DFT results

GaYN$_{2}$ in #123 was studied in WC, where its calculated band-gap energy equals 0.0 eV.

Within PBEsol, ZrNbN$_{2}$ in #123 (+2% uniaxial strain along [001], other dimensions held) is found to have a ⟨d$_{NN}$⟩ of 2.231 Å, a shortest Zr–X distance (X in the first shell) of 2.231 Å and a longest Zr bond length in the first coordination shell of 2.280 Å.

Within r2SCAN+rVV10, ordered In$_{0.2}$Al$_{0.8}$Sb in #160 is found to have a reciprocal of the direction-averaged inverse hole effective mass of 0.202 mₑ.

CoNiAl2 in P4/mmm (-3.6% biaxial strain in the (110) plane) was studied in SevenNet-0 (machine-learned potential), where its strain energy equals 11.56 meV/atom and its average of the two in-plane principal stresses (tension taken as positive) equals -4.207 GPa.

ScBAs$_{2}$ in #8 was studied in MACE-MPA-0 (machine-learned potential), where its formation energy equals -0.4 eV atom⁻¹.

cubic Laves phase ScIr$_{2}$ was studied in PBE, where its DOS within ~0.2 eV of E$_{F}$ equals 0.666 states/eV per atom.

Ni in Fm-3m (no spin) was studied in TPSS (remark: doubtful: it includes the strain energy of another functional's geometry), where its energy with respect to the ferromagnetically initialized state equals 64.64 meV per Ni atom.

Within PBE0, cuprite Cu$_{2}$O (+3% biaxial strain in the (111) plane) (remark: doubtful: it includes the strain energy of another functional's geometry) is found to have a strain energy of 6.261 meV/atom.